Task: estimate the r2SCAN with semicore states result for the 24 Zn atoms in a-In–Ga–Zn–O with cation ratio In:Ga:Zn = 1:3:2 (quenched structure 6, no defects) (remark: such values missed their lab check; a learned potential made the glass).
Answer: mean size of the quadrupole coupling C_Q of ⁶⁷Zn (over all) 22.9 MHz, mean size of the quadrupole coupling C_Q of ⁶⁷Zn (over the 15 bonded to 4 O) 24.4 MHz and mean size of the quadrupole coupling C_Q of ⁶⁷Zn (over the 9 bonded to 5 O) 20.4 MHz

Q: What does r2SCAN with semicore states give for a-In-Zn-O (cation ratio In:Zn = 1:2) (defectless) (remark: such values missed their lab check; a learned potential made the glass)?
A: The mean size of the quadrupole coupling C_Q of ⁶⁷Zn (highest of 7 quenched samples) is 22.9 MHz and the scatter (1σ) of the mean size of the quadrupole coupling C_Q of ⁶⁷Zn (over 7 quenched samples) is 1.1 MHz.

Q: What does LAK on r2SCAN geometries give for the 60 Zn atoms in a-Ga-Zn-O (cation ratio Ga:Zn = 1:5) (quenched structure 4, no defects) (remark: such values missed their lab check; a learned potential made the glass)?
A: The mean size of the quadrupole coupling C_Q of ⁶⁷Zn (over all) is 23.2 MHz, the mean size of the quadrupole coupling C_Q of ⁶⁷Zn (over the 4 bonded to 3 O) is 54.1 MHz, the mean size of the quadrupole coupling C_Q of ⁶⁷Zn (over the 53 bonded to 4 O) is 20.8 MHz and the mean size of the quadrupole coupling C_Q of ⁶⁷Zn (over the 3 bonded to 5 O) is 24.2 MHz.

Task: estimate the r2SCAN with semicore states result for the 12 Zn atoms in a-Ga-Zn-O (cation ratio Ga:Zn = 5:1) (quenched structure 8, no defects) (remark: such values missed their lab check; a learned potential made the glass).
Answer: mean size of the quadrupole coupling C_Q of ⁶⁷Zn (over all) 18.9 MHz, mean size of the quadrupole coupling C_Q of ⁶⁷Zn (over the 9 bonded to 4 O) 20.5 MHz and mean size of the quadrupole coupling C_Q of ⁶⁷Zn (over the 3 bonded to 5 O) 14.2 MHz

Q: What does r2SCAN with semicore states give for the 12 Zn atoms in a-In–Ga–Zn–O with cation ratio In:Ga:Zn = 3:2:1 (quenched structure 3, no defects) (remark: such values missed their lab check; a learned potential made the glass)?
A: The mean size of the quadrupole coupling C_Q of ⁶⁷Zn (over all) is 22.1 MHz, the mean size of the quadrupole coupling C_Q of ⁶⁷Zn (over the 9 bonded to 4 O) is 24.8 MHz and the mean size of the quadrupole coupling C_Q of ⁶⁷Zn (over the 3 bonded to 5 O) is 14.1 MHz.